When the molybdenum hafnium phosphide MoHfP2 (No. 164) (+2.4% uniaxial deformation along [11-20]) is calculated with DFT-PBE, the mean transverse strain ε_trans is -0.600 %.
We ran DFT-PBE on MgInAlO4 (R3m) (+2% uniaxial strain along [1-100]) and found that its mean transverse strain ε_trans is -0.628 %.
When zircon-type VTmO4 (+1% uniaxial deformation along [110]) is calculated with DFT-PBE, the mean transverse strain ε_trans is -0.386 %.
We ran DFT-r2SCAN on ordered In0.75Ga0.25Se (No. 121) (-1.5% uniaxial deformation along [001]) and found that its mean transverse strain ε_trans is 0.406 %.
We ran DFT-PBEsol on MgZn2O3 (P63mc) (+2.4% uniaxial strain along [1-100]) and found that its mean transverse strain ε_trans is -0.887 %.
We ran DFT-PBE on TaSi7C8 (No. 160) (+0.8% uniaxial deformation along [0001]) and found that its mean transverse strain ε_trans is -0.099 %.
When Cd6Se5Te (No. 146) (-1% uniaxial deformation along [0001]) is calculated with DFT (LDA), the mean transverse strain ε_trans is 0.325 %.
We ran PBE+D3(BJ) on BiSb3S3Te3 (No. 160) (-2% uniaxial deformation along [100]) and found that its mean transverse strain ε_trans is 0.698 %.
We ran DFT-PBEsol on anatase-type ZrO2 (+1% uniaxial deformation along [001]) and found that its mean transverse strain ε_trans is -0.326 %.
We ran DFT-PBEsol on CaH12O6Br2 (No. 150) (+0.5% uniaxial deformation along [0001]) and found that its mean transverse strain ε_trans is -0.078 %.
We ran DFT-PBEsol on the indium gallium oxide InGaO3 (No. 161) (+1.6% uniaxial deformation along [11-20]) and found that its mean transverse strain ε_trans is -0.517 %.
We ran DFT-PBEsol on Na3As-type Na3Sb (+3% uniaxial deformation along [1-100]) and found that its mean transverse strain ε_trans is -0.601 %.